Calculated properties

formula  symmetry  system  method  remark  result  measured
CoAu₂Cu₃Sn₆  P3m1  nickel substitutional on copper (next to 1 Co, 1 Cu and 6 Sn), 1-in-9 replacement  PBEsol  -  DOS within ~0.4 eV of EF 0.441 states/eV per atom  -
SnGe4C  Cm  (010) surface, 5.7 Å film  PBEsol  -  surface energy γ 0.90 J/m^2  -
MgTi₃C  Pm3̄m  neutral carbon vacancy, 40-atom supercell  OFR2  -  DOS within ~0.4 eV of EF 0.753 states/eV per atom  -
Ag₈Al (100) surface  I4/mmm  thickness t = 8.5 Å  AM05  -  DOS within ~0.2 eV of EF 0.315 states/eV per atom  -
SrNi₂Si₂  I4/mmm  neutral strontium vacancy, 25-atom supercell, referenced to the pure elements  SevenNet-0 (machine-learned potential)  -  formation enthalpy 2.69 eV  -
C15 TiCo₂  -  aluminum substitutional on titanium, 1-in-8 replacement  HSE06  -  energy of substitution -0.12 eV  -
Nb₂TiSe₆  C2/m  -  LDA  doubtful: it includes the strain energy of another functional's geometry  enthalpy of formation -0.95 eV/atom  -
Co₃PtNi₃ (0001) surface  P6₃/m  thickness t = 6.1 Å  PBEsol  -  DOS within ~0.2 eV of EF 1.245 states/eV per atom; spin polarisation of the electronic states near the Fermi level -77.33 %; maximum local spin moment 1.879 μB  -
CsFeGaF₆  P312  neutral interstitial oxygen, 27-atom supercell, referenced to the pure elements  PBEsol  -  formation enthalpy -1.62 eV  -
Ni₈SnAs₂  P1̄  -  PET-OMat-S (machine-learned potential)  -  volume 12.5 Å³ per atom  -
Ir₅RhAl₆  Cmmm  -  SevenNet-0 (machine-learned potential)  -  softest optical mode frequency at q = 0 (negative if unstable) 52.34 1/cm  -
HfTiNi₂Si₂  Amm2  -  r²SCAN  -  volume 14.4 Å³ per atom  -
Nb₃Si₅C₈  P3m1  -  BEEF-vdW  doubtful: it includes the strain energy of another functional's geometry  enthalpy of formation 0.03 eV/atom  -
La3Ir2  R-3  -  HSE12s  -  DOS within ~0.4 eV of EF 0.671 states/eV per atom  -
Sc₅GeS₅ (010) surface  C2/m  thickness t = 7.8 Å  LDA  -  DOS within ~0.2 eV of EF 0.321 states/eV per atom  -
BaSr₂Hf₃O₉  P4/mmm  neutral hafnium vacancy (site 2 of 2), 30-atom supercell  r²SCAN  -  mean outward displacement of first-shell atoms from the defect site 0.040 Å; maximum displacement of a host atom from its unrelaxed position 0.210 Å  -
LiSrBO₃  P2₁/c  calcium substitutional on strontium, 1-in-4 replacement  PBE0  -  calculated largest spacing between adjacent energy levels near the Fermi level 7.027 eV; calculated highest occupied to lowest unoccupied eigenvalue gap 7.027 eV  LiSrBO3 (P21/c): optical gap = 5.81 eV (powder, Gd-doped phosphor study, sol-gel, diffuse reflectance)
AuIn2  Fm-3m  Mn substituting for Au, 1 in 8  HSE06  doubtful: a missing or small moment may come from starting with too little spin, or none  DOS within ~0.4 eV of EF 0.345 states/eV per atom  -
SiSSe  C2/m  bismuth substitutional on silicon, 1-in-12 replacement  r2SCAN+D3(BJ)  -  lattice parameter a 11.43 Å; cell length b 5.791 Å; lattice parameter c 5.531 Å; mean distance between the dopant and its 4 nearest neighbours 2.665 Å; relative change in mean atomic volume 1.968 %  -
InAuZrTe₃  P1̄  mercury substitutional on indium, 1-in-6 replacement  r²SCAN  -  calculated highest occupied to lowest unoccupied eigenvalue gap 0.000 eV  -
Hf₃TiS₂Se₆  C2/m  -  LDA  -  calculated highest occupied to lowest unoccupied eigenvalue gap 0.050 eV  -
CrCo₃ (111) surface  Pm3̄m  thickness t = 8.0 Å  PBEsol  doubtful  average nearest-neighbour interatomic distance 2.353 Å; geometric slab thickness excluding atomic radii 5.936 Å; shortest interatomic contact 2.327 Å  -
Ti₂Rh (001) surface  Cmcm  thickness t = 4.3 Å  HSE06  -  WF 4.15 eV  -
MnFe₂Ni  P6̄m2  neutral manganese vacancy, 36-atom supercell, referenced to the pure elements  PBEsol  doubtful  formation enthalpy 2.60 eV  -